First-principles data

dried a-SiO2 slab with a free OH coverage of 1.4 nm⁻² and strained Si exposed at the surface, N atom (bonded to H, C and Si, and to Si of the surface) of intact adsorbed SiH2(NHtBu)2, coverage 0.69 per nm²
functional: r2SCAN+rVV10
remark: one small patch, and a learned potential made the glass; the surface is metastable, as it has a lower form
bond length N-H: 1.02 Å
bond length N-C: 1.55 Å
bond length N-Si: 1.86 Å
bond length N-Si (to the surface): 1.94 Å
height above the adsorbate-free surface's top heavy atom: 0.4 Å